Q: What does r2SCAN give for Ca₃Ag₄In (P4/mmm)?
A: The colour CIELAB (L*) is 87, the colour CIELAB (a*) is -1, the colour CIELAB (b*) is 2 and the colour CIELAB (C*) is 2.

Q: What does r2SCAN give for Lu₅Ni₁₉B₆ (P6/mmm)?
A: The colour CIELAB (L*) is 83, the colour CIELAB (a*) is -2, the colour CIELAB (b*) is 3 and the colour CIELAB (C*) is 3.

Q: What does r2SCAN give for Pd₃Pt₂ (I4/mmm)?
A: The colour CIELAB (L*) is 89, the colour CIELAB (a*) is 1, the colour CIELAB (b*) is 4 and the colour CIELAB (C*) is 4.

Q: What does r2SCAN give for TaNi4Zn3 (P4/mmm)?
A: The colour CIELAB (L*) is 80, the colour CIELAB (a*) is -1, the colour CIELAB (b*) is 9 and the colour CIELAB (C*) is 9.

Q: What does r2SCAN give for Sr₄Au₃Bi (I4/mmm)?
A: The colour CIELAB (L*) is 81, the colour CIELAB (a*) is -3, the colour CIELAB (b*) is 9 and the colour CIELAB (C*) is 10.

Q: What does r2SCAN give for MnNi₇ (Fm3̄m)?
A: The colour CIELAB (L*) is 83, the colour CIELAB (a*) is 0.00, the colour CIELAB (b*) is 2 and the colour CIELAB (C*) is 2.

Task: estimate the r2SCAN result for Ta₃Mo₂Mn (Cmmm).
Answer: colour CIELAB (L*) 78, colour CIELAB (a*) 0.00, colour CIELAB (b*) -1 and colour CIELAB (C*) 1

Task: estimate the r2SCAN result for Mg₄PtAu (R3̄m).
Answer: colour CIELAB (L*) 89, colour CIELAB (a*) 2, colour CIELAB (b*) -1 and colour CIELAB (C*) 2

Task: estimate the r2SCAN result for Sc₄Pt₂CuAu (R3̄m).
Answer: colour CIELAB (L*) 69, colour CIELAB (a*) 10, colour CIELAB (b*) 25 and colour CIELAB (C*) 27

Q: What does r2SCAN give for BaAu₄Al₈Si (I4/mmm)?
A: The colour CIELAB (L*) is 68, the colour CIELAB (a*) is 1, the colour CIELAB (b*) is -5 and the colour CIELAB (C*) is 5.

Q: What does r2SCAN give for HfS (P63/mmc)?
A: The colour CIELAB (L*) is 76, the colour CIELAB (a*) is 2, the colour CIELAB (b*) is 3 and the colour CIELAB (C*) is 4.

Task: estimate the r2SCAN result for FeRhIrAl (F4̄3m).
Answer: colour CIELAB (L*) 79, colour CIELAB (a*) -2, colour CIELAB (b*) 1 and colour CIELAB (C*) 3